CuPd(110) bonded to bixbyite-type In2O3(110); r²SCAN+rVV10; spacing 1.94 Å
Cu(001) bonded to ReO3(110); r²SCAN+rVV10; spacing 1.26 Å
Pt(111) bonded to Ta-terminated Ta2N(10−11); r²SCAN+rVV10; spacing 1.63 Å
Au(111) bonded to La2SiO5(100); r²SCAN+rVV10; spacing 2.61 Å
In(101) on MgTiO3(10−14) (ilmenite structure); r²SCAN+rVV10; spacing 2.12 Å
Pd(001) on YAlO3(001) (orthorhombic perovskite structure); r²SCAN+rVV10; spacing 1.85 Å
Mo(110) bonded to anatase-type TiO2(101); r²SCAN+rVV10; spacing 1.70 Å
Pd(001) bonded to β-gallia-type Ga2O3(010); r²SCAN+rVV10; spacing 1.77 Å
TiN(001) on Li2SiO3(100) (lithium metasilicate structure); r²SCAN+rVV10; spacing 2.13 Å
Sn(100) on ZnF2(100) (rutile structure); r²SCAN+rVV10; spacing 2.89 Å
Hf(0001) on HfO2(210) (polar orthorhombic hafnia structure); r²SCAN+rVV10; spacing 1.40 Å
Au(001) on ZrSiO4(101) (zircon structure); r²SCAN+rVV10; spacing 2.47 Å